DFT results

[r²SCAN+D3(BJ)+SOC] Mg3Pt12Bi in P4/mmm, neutral Mg vacancy (site 2 of 2), 32-atom cell, from the pure elements (remark: doubtful: it includes the strain energy of another functional's geometry): defect formation energy = 3.66 eV
[DFT (r2SCAN)] AlRu2Mo in #123, (110) surface plane, 4.2 Å thick film: surface energy = 2.54 J m⁻²
[DFT (LDA)] SrCu2SiS4 in I-42m, (100) surface, 6.1 Å film: electron affinity (EA) = 3.36 eV
[hybrid DFT (HSE06)] SnPb4S2Se3 in #8, (010) surface plane, 8.5 Å thick film: calculated minimum direct band gap = 1.666 eV
[r²SCAN+D3(BJ)-ATM] MoPt5Cu4 in P4/mmm, (110) surface, 7.8 Å film: DOS near E_F (about ±0.2 eV) = 0.694 states/eV per atom
[DFT (r2SCAN)] Rb2MgCl2Br2 in I4/mmm, (100) surface, 12.5 Å film: electron affinity (EA) = 1.47 eV
[DFT (r2SCAN)] HgFr2F6 in #225, neutral mercury self-interstitial, 36-atom host supercell: maximum host-atom displacement Δr_max = 0.334 Å
[DFT (r2SCAN)] AlB2-type TaB2 in P6/mmm, (11-20) surface, 6.2 Å film: work function = 4.83 eV [observed: TaB2 (P6/mmm): work function = 4.06 eV (extrapolated to 0 K from linear high-temperature dependence)]
[r²SCAN-L] Ca3Mg2Au3 in P63/mcm, neutral Mg-on-Ca antisite, 32-atom cell: DOS near E_F (about ±0.4 eV) = 0.526 states/eV per atom
[hybrid DFT (HSE06)] Mo3W4 in #12: DOS near E_F (about ±0.4 eV) = 0.379 states/eV per atom
[DFT (r2SCAN)] Rb4SiO4 in P-1: formation energy from the elements = -2.18 eV per atom
[mBEEF] AlGaNAs in #31, (100) surface plane, 6.9 Å thick film: calculated band gap E_g = 1.73 eV
[mBEEF] A15 PdV3, arsenic incorporated on the palladium sublattice, with 12.5% arsenic: DOS near E_F (about ±0.4 eV) = 1.111 states/eV per atom
[hybrid DFT (HSE06)] SrAl2S4 in I422: bulk modulus K = 37 GPa
[r²SCAN+rVV10] SnIn2ZnO6 in #146, bismuth incorporated on the tin sublattice, 1 in every 7 substituted (remark: doubtful: the moment doesn't fit the electron count, so bands are partly filled on this k-mesh): total spin moment per cell = 0.750 μB, largest local spin magnetic moment μ_spin = 0.123 μB
[hybrid DFT (HSE06)] Pd6Pt2Nb in #12, (100) surface plane, 11.1 Å thick film (remark: doubtful: it includes the strain energy of another functional's geometry): surface energy = 1.60 J m⁻²
[rVV10] USb2O6 in #12, neutral oxygen-site vacancy (next to 1 Sb), supercell size: 36 atoms, reference: pure elements: defect formation energy = 3.72 eV
[hybrid DFT (HSE06)] Zn2Pd5Si in #55, (100) surface plane, 10.7 Å thick film: DOS near E_F (about ±0.2 eV) = 0.219 states/eV per atom
[DFT-PBEsol] La6CSb2, film with its surfaces parallel to the (111) planes, ~12 Å thick, indexed on the ordered crystal's axes: DOS near E_F (about ±0.2 eV) = 1.240 states/eV per atom
[DFT (r2SCAN)] RbK3Ga4H4 in Pm: energy relative to the composition-weighted average of KGaH and RbGaH in their R-3m forms = 2.101 meV/atom
[DFT (r2SCAN)] SrPtAl2Si in I4mm: a-axis lattice constant = 4.228 Å, c = 10.98 Å, theoretical density = 6.170 g/cm3, ⟨d_NN⟩ = 2.634 Å, shortest interatomic distance d_min = 2.499 Å
[DFT-PBEsol] Sn4In2PdSr2 in #139: DOS near E_F (about ±0.2 eV) = 0.526 states/eV per atom, VRH shear modulus G = 10.40 GPa, polycrystalline Young's modulus (Hill) = 29.29 GPa, stiffness matrix element C11 = 66.31 GPa, stiffness matrix element C12 = 54.94 GPa, stiffness matrix element C13 = 40.41 GPa
[hybrid DFT (HSE06)] Al2PBi in #122, tellurium incorporated on the phosphorus sublattice, 1 in every 8 substituted: calculated widest gap in the density of states around E_F = 1.237 eV, calculated HOMO-LUMO gap = 0.000 eV
[SCAN+rVV10] InGa5P6 in P2, neutral Ga vacancy (site 3 of 3), 24-atom cell, from the pure elements (remark: doubtful: it includes the strain energy of another functional's geometry): defect formation energy = 4.45 eV